We ran r²SCAN on a neutral Fe vacancy in Sr3Fe2O4Cl2 (I4/mmm) (33-atom cell) and found that its density of states within about 0.4 eV of the Fermi energy is 0.139 states/eV per atom, its DOS spin polarization near E_F is -9.92 %, its M_tot per cell is 18.63 μB and its largest single-site spin moment (m_max) is 3.389 μB. In the lab, undoped LaGaO3 (orthorhombic perovskite, Pnma) shows a band gap of 4.4 eV. We ran r²SCAN on As substituting for Ga in rhombohedral LaGaO3 (R-3c) (1 in 6) and found that its theoretical maximum bandgap in the neighbourhood of the Fermi energy is 2.301 eV and its theoretical occupied-unoccupied gap is 2.301 eV.